Simulation summary

formula	case	theory	remark	result
otherwise hydrogen-covered silicon (001)-(2×1) surface	reaction Si3H8(g) → SiH(SiH3)2* + H* (dissociative adsorption) at the two atoms of one dimer (bare Si and bare Si), surface cell area 2.36 nm²	rev-vdW-DF2//r2SCAN+rVV10	not checked against measurements	adsorption energy of the reactant before it reacts (negative values mean binding) -0.58 eV; reaction energy with the separated reactants as the zero of energy, to the product -2.49 eV
α-cristobalite SiO2(101) with 4.9 single silanols per nm²	reaction O-AlMe(OiPr)* + H2O → O-Al(OH)(OiPr)* + CH4 (co-reactant's ligand exchange; following O-H* + AlMe2(OiPr) → O-AlMe(OiPr)* + CH4; the grafted Al is bonded to one O and one OH of the surface), 1.63 nm² cell	ωB97M-V//r2SCAN+rVV10	not checked against measurements	adsorption energy of the reactant before it reacts (negative values mean binding) -0.80 eV; reaction energy from separated reactants to separated products -1.43 eV; reaction energy excluding product desorption (separated reactants to adsorbed products) -1.59 eV; energy needed to release the adsorbed product into the gas phase 0.17 eV